DFT (r2SCAN) predicts that Sr2Cu3ZnGe4 (space group P-4m2, No. 115) has a shortest Cu–Ge bond length of 2.48 Å, a shortest Zn–Ge bond length of 2.54 Å and a shortest Sr–Ge bond length of 3.23 Å.
DFT (r2SCAN) gives Ir2FeAl (space group Fm-3m, No. 225) a shortest Ir–Al bond length of 2.60 Å and a shortest Ir–Fe bond length of 2.60 Å.
DFT (r2SCAN) gives NaGe2O2(AsO4) (space group C2/c, No. 15) a shortest Ge–O bond length of 1.72 Å, a shortest As–O bond length of 1.82 Å and a shortest Na–O bond length of 2.24 Å.
r²SCAN+rVV10 gives La2YAs3 (space group P-3m1, No. 164) a shortest Y–As bond length of 2.96 Å and a shortest La–As bond length of 3.06 Å.
r²SCAN+rVV10 gives Tc3Se4F (space group P-1) a shortest Tc–F bond length of 1.94 Å and a shortest Tc–Se bond length of 2.49 Å.
DFT (r2SCAN) predicts that La3Pd7As4 (space group C2/m, No. 12) has a shortest Pd–As bond length of 2.52 Å, a shortest La–Pd bond length of 2.85 Å and a shortest La–As bond length of 3.10 Å.
r²SCAN+U gives KCoAsO4 (space group R-3, No. 148) a shortest As–O bond length of 1.67 Å, a shortest Co–O bond length of 2.08 Å and a shortest K–O bond length of 2.63 Å.
DFT (r2SCAN) gives Au3Sn2Ge (space group Cmc21) a shortest Au–Ge bond length of 2.52 Å and a shortest Au–Sn bond length of 2.74 Å.
DFT (r2SCAN) gives CsGa7 (space group R-3m, No. 166) a closest Ga–Ga contact distance of 2.53 Å and a shortest Cs–Ga bond length of 3.78 Å.
DFT (r2SCAN) predicts that Be2B24C (space group C222, No. 21) has a shortest B–C bond length of 1.63 Å, a closest B–B contact distance of 1.67 Å, a shortest Be–B bond length of 1.91 Å and a shortest Be–C bond length of 1.92 Å.
DFT (r2SCAN) predicts that BaMgZn2Al (space group I-4m2, No. 119) has a closest Zn–Zn contact distance of 2.69 Å, a shortest Mg–Zn bond length of 2.74 Å, a shortest Zn–Al bond length of 2.74 Å and a shortest Ba–Zn bond length of 3.50 Å.
DFT (r2SCAN) gives Sc10Ga3Bi3 (space group P-62m) a shortest Sc–Ga bond length of 2.82 Å, a closest Sc–Sc contact distance of 2.83 Å and a shortest Sc–Bi bond length of 2.88 Å.
DFT (r2SCAN) gives Ti2AgC (space group R-3m, No. 166) a shortest Ti–C bond length of 2.10 Å and a shortest Ti–Ag bond length of 2.95 Å.
r²SCAN+rVV10 predicts that Cs2PaI8 (space group C2/m, No. 12) has a shortest Pa–I bond length of 2.94 Å, a closest I–I contact distance of 3.26 Å and a shortest Cs–I bond length of 3.65 Å.
DFT (r2SCAN) gives Ag2S (silver(I) sulfide) (space group P2_12_12_1, No. 19) a shortest Ag–S bond length of 2.55 Å.
r²SCAN+rVV10 predicts that HgPaCl4 (space group Imma, No. 74) has a shortest Pa–Cl bond length of 2.53 Å and a shortest Hg–Cl bond length of 3.63 Å.
DFT (r2SCAN) gives Ag5Zn4Sn (space group P4/mmm, No. 123) a shortest Ag–Zn bond length of 2.72 Å and a closest Sn–Sn contact distance of 3.04 Å.
DFT (r2SCAN) predicts that V6Rh5Pd (space group Pm) has a closest V–V contact distance of 2.47 Å, a shortest V–Rh bond length of 2.56 Å and a shortest V–Pd bond length of 2.63 Å.
r²SCAN+rVV10 predicts that CsYZnTe2Se (space group Cmcm) has a shortest Zn–Se bond length of 2.58 Å, a shortest Zn–Te bond length of 2.62 Å, a shortest Y–Se bond length of 2.90 Å and a shortest Cs–Se bond length of 3.71 Å.
DFT (r2SCAN) gives NiIr5 (space group Amm2, No. 38) a closest Ir–Ir contact distance of 2.63 Å and a shortest Ni–Ir bond length of 2.64 Å.
r²SCAN+rVV10 predicts that LaBiOTe2 (space group P4/nmm, No. 129) has a shortest La–O bond length of 2.43 Å and a shortest Bi–Te bond length of 2.85 Å.
r²SCAN+rVV10 gives PuHfCl6 (space group C2/m, No. 12) a shortest Hf–Cl bond length of 2.46 Å and a shortest Pu–Cl bond length of 2.79 Å.
DFT (r2SCAN) gives Pd6Zn5Sb (space group Cmmm) a shortest Pd–Zn bond length of 2.59 Å and a shortest Pd–Sb bond length of 2.74 Å.
r²SCAN+rVV10 predicts that CsAuBr2 (space group R-3m) has a shortest Au–Br bond length of 2.39 Å and a shortest Cs–Br bond length of 3.61 Å.